Computed values

formula  case  method  remark  result
TiN(111), with a full layer of NH in the places of the next N  reaction N-H* + Zr(NMe2)4 → N-Zr(NMe2)3* + HNMe2 (first ligand exchange), 0.93 nm² cell  r²SCAN+rVV10  crowded by its periodic images  zero-point correction to the activation barrier (from the adsorbed state) -0.05 eV; zero-point correction to the transition-state energy (relative to the separated reactants) -0.04 eV
amorphous gallium-zinc oxide (1:1 Ga:Zn)  O atom (bonded to 1 Ga and 3 Zn; 3.30 Å from the defect) at an O vacancy (charge +2; the missing O was bonded to 2 Ga and 1 Zn; nearest metals Ga at 1.9 Å, Zn at 2.0 Å, Ga at 2.7 Å, Ga at 3.3 Å and Zn at 3.4 Å)  r2SCAN meta-GGA  such values missed their lab check; a learned potential made the glass  quadrupole coupling C_Q of ¹⁷O 1.51 MHz; field-gradient asymmetry η 0.88
gas-phase proton-transfer ligand exchange between WOF₄ and (CH₃)₂NNH₂ forming WO(CH₃N(CH₃)NH)F₃ + HF  -  PW6B95-D3(BJ)//ωB97X-D3(BJ)  the same calculation in ωB97M-V missed its lab check on activation energies; the saddle lies below the separated products  activation enthalpy at 298 K (from separated reactants, singlet path) -19.4 kJ/mol
interfacial diffusion of B along the Ti-terminated Ir(111)–TiN(111) coincidence boundary  16:13 lattice match, 13.9° rotation, strains of 0.8% and 0.8% in TiN  r2SCAN meta-GGA  this method missed its lab check; an idealized interface  segregation energy from its most stable site in bulk Ir (negative if bound) -0.84 eV
bare Ir(111)  ordered monolayer of the carboxylic acid C12H24O3 (R-COOH → RCOO* + ½ H2, R = 11-hydroxyundecyl), 4.49 molecules per nm², 2 per cell  optB88-vdW on rev-vdW-DF2 geometries  not checked against measurements; noisy by about 0.05 eV  work function of the uncoated surface 5.77 eV
amorphous In-Ga-Zn oxide (In:Ga:Zn = 3:2:1)  O atom (neighbours Ga at 1.83 Å (which has 4 O), In at 2.08 Å (5 O), In at 2.23 Å (6 O); 2.41 Å from the defect) at an O vacancy holding one H (charge -1; as H on metal; the missing O was bonded to 2 In and 2 Ga; nearest metals Ga at 1.7 Å, Ga at 1.9 Å, In at 2.9 Å, In at 3.4 Å and In at 3.4 Å)  HSE06 ΔSCF on r²SCAN geometries  not checked against measurements; a learned potential made the glass; it may ionize in a larger cell; metals trap two of the electrons, and in HSE06 such forms are almost never as stable as charge +1; includes a lasting rearrangement of the glass; without the cell's charged background, about 0.2 eV higher per unit of positive charge  core-level O 1s binding-energy shift (relative to its element's mean in the defect-free film) 0.50 eV
entrance-channel complex of the gas-phase NbH₂F₃ + BH₃ → NbH₃F₂ + BH₂F exchange reaction  S = 0  ωB97X-D3(BJ)  -  Nb-F distance (bond that the reaction breaks) 1.85 Å; Nb-F Mayer bond order (bond that the reaction breaks) 0.95; B-H distance (bond that the reaction breaks) 1.26 Å; B-H Mayer bond order (bond that the reaction breaks) 0.67; Nb-H distance (bond that the reaction forms) 2.02 Å; Nb-H Mayer bond order (bond that the reaction forms) 0.27
α-cristobalite SiO2(101) with 4.9 single silanols per nm²  band of the symmetric C-H stretch of CH3 bonded to C (2 modes per cell) at the reacting site after the step O-H* + Ru(EtCp)(dmpd) → O-Ru(dmpd)* + EtCpH (dmpd = 2,4-dimethylpentadienyl), 1.6 nm² cell  rev-vdW-DF2  the product may have lower forms  mean length of the stretching bonds 1.103 Å